DFT results

1. ordered In₀.₈Ga₀.₂P₀.₄As₀.₆ [R3m, #160]: PET-OMat-S (machine-learned potential) (remark: without LO-TO splitting) maximum zone-center phonon frequency (no LO-TO splitting) 310 1/cm
2. LiAgF₂ [R-3m, #166], (10-10) surface, slab thickness = 4.3 Å: revPBE+D3(BJ) (remark: doubtful: it includes the strain energy of another functional's geometry) specific surface energy 1.09 J/m²
3. Bi3SbTe6 [Pm], sheet, 1 layer: DFT-LDA ionization energy 5.44 eV
4. SnGe₆C [P3m1, #156], Vac_{Ge}⁰ (site 4 of 6), 32-atom simulation cell: SCAN average DOS within approximately ±0.4 eV of the Fermi level 0.225 states/eV per atom